1. (0001) surface of β-Si₃N₄ with NH₂ and NH coverages of 6.0 and 6.0 nm⁻², C atom (in C5H5Mg; bonded to H and 2 C; one of 3 alike) of the adsorbed product of the step N-H* + MgCp2 → N-Mg(C5H5)* + CpH, adsorbate coverage of 0.67 per nm²: r2SCAN on r2SCAN+rVV10 geometries (remark: the product may have lower forms) Bader charge of C (ground state) -0.04 e, Bader charge of C (with the core hole, counting its charge) -1.23 e, adsorbate's gain of Bader electrons with the core hole (which overstates the charge transfer) 0.10, range of the initial-state C 1s shifts over the like atoms (highest less lowest) 0.20 eV
2. α-cristobalite SiO2(101) with 4.9 single silanols per nm², C atom (in C7H5O2Ru; bonded to H, 2 C and Ru; one of 5 alike) of the adsorbed product of the step O-H* + RuCpEt(CO)2 → O-Ru(C5H5)(CO)2* + C2H6, coverage 0.61 per nm²: r2SCAN on r2SCAN+rVV10 geometries (remark: the product may have lower forms) Bader charge of C (ground state) -0.11 e, Bader charge of C (with the core hole, counting its charge) -1.21 e, adsorbate's gain of Bader electrons with the core hole (which overstates the charge transfer) 0.14, range of the initial-state C 1s shifts over the like atoms (highest less lowest) 0.46 eV
3. hydroxylated α-Al₂O₃(0001) (15.3 bridging OH/nm²), C atom (in a molecule with no bond to the surface; bonded to H and 2 C) of intact adsorbed acetylacetone (enol), adsorbate coverage of 0.73 per nm²: r2SCAN on r2SCAN+rVV10 geometries Bader charge of C (ground state) 0.11 e, Bader charge of C (with the core hole, counting its charge) -1.26 e, adsorbate's gain of Bader electrons with the core hole (which overstates the charge transfer) 0.09
4. bare m-ZrO₂(-111) surface, C atom (bonded to 2 H, N and C; one of 3 alike) of intact adsorbed Hf(NEtMe)4, adsorbate coverage of 0.75 per nm²: r2SCAN on r2SCAN+rVV10 geometries Bader charge of C (ground state) 0.41 e, Bader charge of C (with the core hole, counting its charge) -0.73 e, adsorbate's gain of Bader electrons with the core hole (which overstates the charge transfer) 0.16, range of the initial-state C 1s shifts over the like atoms (highest less lowest) 0.17 eV
5. adsorbate-free Ru(0001), C atom (in CO; bonded to O, and to Ru of the surface; one of 2 alike) of the adsorbed product of the step Co(C5H5)(CO)* → Co(C5H5)* + CO* (earlier: CoCp(CO)2 dissociates at its bond to CO), adsorbate coverage of 0.99 per nm²: r2SCAN on r2SCAN+rVV10 geometries (remark: not fully relaxed in its magnetic state; may be in another magnetic state; the product may have lower forms) Bader charge of C (ground state) 0.88 e, Bader charge of C (with the core hole, counting its charge) 0.21 e, adsorbate's gain of Bader electrons with the core hole (which overstates the charge transfer) 1.11
6. Si(100)-(2×1) with every dimer capped by one OH and one H, the OH groups aligned on one side of the row, C atom (in C12H33HfN4; bonded to 2 H, N and C; C-N 1.48 Å, C-C 1.51 Å) of reacted Hf(NEtMe)4 (turned into C12H33HfN4 (with H from the slab, on O)), adsorbate coverage of 0.42 per nm²: r2SCAN on r2SCAN+rVV10 geometries (remark: other products may be lower) Bader charge of C (ground state) 0.32 e, Bader charge of C (with the core hole, counting its charge) -0.78 e, adsorbate's gain of Bader electrons with the core hole (which overstates the charge transfer) 0.08
7. bare cubic TaN(100), distorted, C atom (bonded to H and 2 C, and to Ta of the surface) of intact adsorbed acetylacetone (enol), coverage 0.65 per nm²: r2SCAN on r2SCAN+rVV10 geometries (remark: the thin slab distorts; the surface is metastable, as it has a lower form; at best metastable, as a reacted form is lower) Bader charge of C (ground state) -0.22 e, Bader charge of C (with the core hole, counting its charge) -1.27 e, adsorbate's gain of Bader electrons with the core hole (which overstates the charge transfer) 0.65
8. clean NiAl(110) slab, C atom (bonded to 3 H and C; one of 2 alike) of intact adsorbed AlMe2(OiPr), adsorbate coverage of 1.08 per nm²: r2SCAN on r2SCAN+rVV10 geometries Bader charge of C (ground state) 0.04 e, Bader charge of C (with the core hole, counting its charge) -1.11 e, adsorbate's gain of Bader electrons with the core hole (which overstates the charge transfer) 0.33, range of the initial-state C 1s shifts over the like atoms (highest less lowest) 0.14 eV
9. adsorbate-free Al(111), C atom (in C2H5; bonded to 2 H and C, and to Al of the surface) of reacted ZnEt2 (split into C2H5Zn (on Al) and C2H5 (on Al)), adsorbate coverage of 0.91 per nm²: r2SCAN on r2SCAN+rVV10 geometries (remark: other products may be lower) Bader charge of C (ground state) -0.63 e, Bader charge of C (with the core hole, counting its charge) -1.31 e, adsorbate's gain of Bader electrons with the core hole (which overstates the charge transfer) 0.52
10. clean AlN(10-10) slab, C atom (in C5H7O2; bonded to 3 H and C; C-C 1.49 Å) of reacted acetylacetone (enol) (split into C5H7O2 (on Al and N) and H (on N)), adsorbate coverage of 1.08 per nm²: r2SCAN on r2SCAN+rVV10 geometries (remark: other products may be lower) Bader charge of C (ground state) 0.04 e, Bader charge of C (with the core hole, counting its charge) -1.12 e, adsorbate's gain of Bader electrons with the core hole (which overstates the charge transfer) 0.14
11. bare Ir(111), C atom (in C2H6B; bonded to 3 H and B) of reacted BMe3 (split into C2H6B (on Ir) and CH3 (on Ir)), coverage 0.98 per nm²: r2SCAN on r2SCAN+rVV10 geometries (remark: other products may be lower) Bader charge of C (ground state) -0.60 e, Bader charge of C (with the core hole, counting its charge) -1.33 e, adsorbate's gain of Bader electrons with the core hole (which overstates the charge transfer) 0.57
12. Si₀.₅Ge₀.₅(100)(2×1) surface with one hydrogen atom bonded to each end of every dimer, C atom (in C5H13AlO; bonded to 3 H and C; one of 2 alike) of reacted AlMe2(OiPr) (inserted into a surface Ge-Si bond), adsorbate coverage of 0.82 per nm²: r2SCAN on r2SCAN+rVV10 geometries (remark: one random arrangement of the alloy; other products may be lower) Bader charge of C (ground state) -0.02 e, Bader charge of C (with the core hole, counting its charge) -1.12 e, adsorbate's gain of Bader electrons with the core hole (which overstates the charge transfer) 0.12
13. CuAl2 (space group I4/mcm), C migration by the interstitial mechanism, at the highest saddle for diffusion in three dimensions, C next to 2 Al and 2 Cu: r²SCAN Bader charge of C -1.93 e, Bader volume of C 14.5 Å³
14. gaseous methoxo(methyl)bis(methylcyclopentadienyl)zirconium (Zr(MeCp)2Me(OMe)), C atom (bonded to 3 H and Zr), molecule in vacuo: r2SCAN on r2SCAN+rVV10 geometries Bader charge of C (ground state) -0.42 e, Bader charge of C (with the core hole, counting its charge) -1.23 e
15. pristine (001) facet of C54-type TiSi₂, C atom (in C6H7; bonded to 3 C, and to Ti of the surface) of reacted Pt(MeCp)Me3 (split into C3H9Pt (on Si and Ti) and C6H7 (on Ti)), adsorbate coverage of 0.64 per nm²: r2SCAN on r2SCAN+rVV10 geometries (remark: the thin slab distorts; the surface is metastable, as it has a lower form; other products may be lower) Bader charge of C (ground state) -0.16 e, Bader charge of C (with the core hole, counting its charge) -1.25 e, adsorbate's gain of Bader electrons with the core hole (which overstates the charge transfer) 0.66
16. gaseous pentakis(dimethylamido)niobium (Nb(NMe2)5), C atom (bonded to 3 H and N; one of 10 alike), isolated molecule: r2SCAN on r2SCAN+rVV10 geometries Bader charge of C (ground state) 0.35 e, Bader charge of C (with the core hole, counting its charge) -0.75 e, range of the initial-state C 1s shifts over the like atoms (highest less lowest) 0.30 eV
17. adsorbate-free Cu(111), C atom (in C6H15InN; bonded to 3 H and In) of reacted (3-dimethylaminopropyl)dimethylindium (split into C6H15InN (on Cu) and CH3 (on Cu)), adsorbate coverage of 1.14 per nm²: r2SCAN on r2SCAN+rVV10 geometries (remark: other products may be lower) Bader charge of C (ground state) -0.31 e, Bader charge of C (with the core hole, counting its charge) -1.17 e, adsorbate's gain of Bader electrons with the core hole (which overstates the charge transfer) 0.70
18. gaseous (N,N'-diisopropylacetamidinato)copper dimer ([Cu(iPr-amd)]2), C atom (bonded to 3 H and C; C-C 1.51 Å; one of 2 alike), molecule in vacuo: r2SCAN on r2SCAN+rVV10 geometries Bader charge of C (ground state) 0.07 e, Bader charge of C (with the core hole, counting its charge) -1.09 e
19. gaseous bis(dimethylamino)dimethylsilane (SiMe2(NMe2)2), C atom (bonded to 3 H and Si; one of 2 alike), molecule in vacuo: r2SCAN on r2SCAN+rVV10 geometries Bader charge of C (ground state) -0.73 e, Bader charge of C (with the core hole, counting its charge) -1.38 e
20. gaseous 4-methylamino-3-penten-2-one (Hacnac), C atom (bonded to 3 H and C; C-C 1.51 Å), molecule in vacuo: r2SCAN on r2SCAN+rVV10 geometries Bader charge of C (ground state) 0.02 e, Bader charge of C (with the core hole, counting its charge) -1.09 e
21. hydroxylated (-111) surface of monoclinic HfO₂ (2.3 terminal OH/nm², 2.3 bridging OH/nm², 2.3 H₂O/nm²), C atom (in C2H3O2; bonded to 3 H and C) of reacted acetic acid (split into C2H3O2 (on Hf) and H (on O)), adsorbate coverage of 0.76 per nm²: r2SCAN on r2SCAN+rVV10 geometries (remark: other products may be lower) Bader charge of C (ground state) -0.02 e, Bader charge of C (with the core hole, counting its charge) -1.12 e, adsorbate's gain of Bader electrons with the core hole (which overstates the charge transfer) 0.13
22. gaseous tricarbonyl(methylcyclopentadienyl)manganese (Mn(MeCp)(CO)3), C atom (bonded to 3 C and Mn), isolated molecule: r2SCAN on r2SCAN+rVV10 geometries Bader charge of C (ground state) -0.17 e, Bader charge of C (with the core hole, counting its charge) -1.23 e
23. clean RuAl(110) slab, C atom (in C2H6Si; bonded to 3 H and Si; one of 2 alike) of reacted SiHMe3 (split into C2H6Si (on Ru), H (on Ru) and CH3 (on Ru)), adsorbate coverage of 1.00 per nm²: r2SCAN on r2SCAN+rVV10 geometries (remark: other products may be lower) Bader charge of C (ground state) -0.66 e, Bader charge of C (with the core hole, counting its charge) -1.35 e, adsorbate's gain of Bader electrons with the core hole (which overstates the charge transfer) 0.63
24. hafnium zirconate (HfZrO₄) (space group Pc, monoclinic), F_O-C_O, polar orthorhombic phase, Hf and Zr in alternate (001) planes, charge -3, on the O site with 2 Hf at 2.12 to 2.24 Å and 2 Zr at 2.15 to 2.26 Å and the O site with 2 Hf at 2.04 to 2.13 Å and 1 Zr at 2.17 Å, atom: C with 2 Hf at 2.10 to 2.11 Å, 2 Zr at 2.11 to 2.13 Å and 3 O at 2.66 to 2.72 Å, part of the defect: r²SCAN Bader charge of C (ground state) -1.82 e